Simulation summary

Ca6ZrO8 (Fm-3m) by PBE (remark: doubtful: it includes the strain energy of another functional's geometry) → formation energy -3.0 eV per atom
Cd2VO4 (I4/mmm) by PBE (remark: doubtful: it includes the strain energy of another functional's geometry) → formation energy -1.4 eV per atom
MoReS4 (P-6m2) by PBE+D3(BJ) → formation energy -0.7 eV per atom
ZrCu2Hg (Fm-3m) by PBE → formation energy -0.2 eV per atom